Q: What does PBE give for a sheet of W2Mo2S7Se (+0.5% biaxial strain in its plane) (remark: doubtful)?
A: The VBM depth below vacuum is 5.63 eV.

Task: estimate the LDA result for a two-dimensional structure of InGaSSe (ε_biax = -1.5% in plane) (remark: doubtful).
Answer: VBM depth below vacuum 5.68 eV

Q: What does HSE06@PBE give for a sheet of Hf3S5Te (+1.5% biaxial strain in its plane)?
A: The VBM depth below vacuum is 6.45 eV.

Q: What does SCAN give for a two-dimensional structure of GeBi2S4 (remark: doubtful)?
A: The VBM depth below vacuum is 6.32 eV.

Task: estimate the HSE06@PBE result for a two-dimensional structure of ordered W0.5Mo0.5O3 (uniaxial ε = +2.4% along the shortest lattice translation) (remark: doubtful).
Answer: VBM depth below vacuum 9.19 eV

Task: estimate the LDA result for a two-dimensional structure of tin bismuth telluride SnBi2Te4.
Answer: VBM depth below vacuum 5.20 eV

Task: estimate the PBE0@PBE result for a two-dimensional structure of WMo2S4TeSe (ε_biax = -1.5% in plane) (remark: doubtful).
Answer: VBM depth below vacuum 5.71 eV

Task: estimate the PW91 result for a two-dimensional structure of germanium(II) iodide (GeI2).
Answer: VBM depth below vacuum 6.03 eV

Q: What does LDA give for a sheet of PbHgSe2 (+0.75% biaxial strain in its plane)?
A: The VBM depth below vacuum is 5.84 eV.

Q: What does PBE give for a two-dimensional structure of W3S4Se2?
A: The VBM depth below vacuum is 5.42 eV.

Q: What does PBE give for a sheet of W2MoS3Se3 (+3% biaxial strain in its plane) (remark: doubtful)?
A: The VBM depth below vacuum is 5.27 eV.

Task: estimate the r2SCAN result for a sheet of WMoSe4.
Answer: VBM depth below vacuum 5.45 eV

Q: What does PBE give for a sheet of Bi3AsSe6 (remark: doubtful)?
A: The VBM depth below vacuum is 5.77 eV.

Q: What does PBE give for a two-dimensional structure of stannic selenide (SnSe2)?
A: The VBM depth below vacuum is 6.05 eV.

Q: What does HSE06@PBE give for a two-dimensional structure of In3GaSe3S (ε_biax = +1.5% in plane)?
A: The VBM depth below vacuum is 6.39 eV.

Q: What does r2SCAN give for a sheet of WSSe (remark: doubtful)?
A: The VBM depth below vacuum is 6.01 eV.

Q: What does PBE give for a two-dimensional structure of gallium monosulfide (GaS) (in-plane uniaxial ε = +1%, ⊥ shortest lattice translation)?
A: The VBM depth below vacuum is 6.25 eV.

Q: What does PBEsol give for a two-dimensional structure of HgBiSeS2?
A: The VBM depth below vacuum is 5.06 eV.

Q: What does rSCAN give for a two-dimensional structure of ordered Sn0.25Ge0.75Se (ε_biax = +1.6% in plane) (remark: doubtful: it relaxed to a cell whose proportions differ from the given one's by over 8%)?
A: The VBM depth below vacuum is 5.12 eV.

Q: What does PBE give for a two-dimensional structure of copper monoiodide (CuI)?
A: The VBM depth below vacuum is 4.78 eV.

Q: What does r2SCAN give for a two-dimensional structure of stannous selenide (SnSe) (remark: doubtful)?
A: The VBM depth below vacuum is 6.43 eV.

Q: What does LAK give for a sheet of Sc4Te3Se3?
A: The VBM depth below vacuum is 5.83 eV.

Task: estimate the LDA result for a two-dimensional structure of gallium monoselenide (GaSe) (ε_biax = +2% in plane).
Answer: VBM depth below vacuum 5.95 eV

Q: What does HSE06@PBE give for a two-dimensional structure of MoSSe (remark: doubtful)?
A: The VBM depth below vacuum is 6.13 eV.

Task: estimate the PBEsol result for a two-dimensional structure of TiSSe (in the SnSSe lattice) (remark: doubtful).
Answer: VBM depth below vacuum 5.70 eV

Q: What does PBE give for a sheet of GeSe (-1% biaxial strain in its plane) (remark: doubtful)?
A: The VBM depth below vacuum is 5.59 eV.

Task: estimate the PBE0@PBE result for a two-dimensional structure of NbSeSCl2 (in the NbSeSBr2 lattice).
Answer: VBM depth below vacuum 5.91 eV

Q: What does PBEsol give for a sheet of In3Al2GaSe4Te2 (+3% uniaxial strain along a shortest lattice vector, other dimensions held)?
A: The VBM depth below vacuum is 5.68 eV.

Task: estimate the PW91 result for a two-dimensional structure of WMoS2Se2.
Answer: VBM depth below vacuum 5.52 eV

Task: estimate the r2SCAN result for a sheet of AlCl3.
Answer: VBM depth below vacuum 8.29 eV

Q: What does HSE06@PBE give for a two-dimensional structure of ordered In0.75Ga0.25S (remark: doubtful)?
A: The VBM depth below vacuum is 6.88 eV.

Q: What does PBEsol give for a two-dimensional structure of indium(II) sulfide (InS)?
A: The VBM depth below vacuum is 6.42 eV.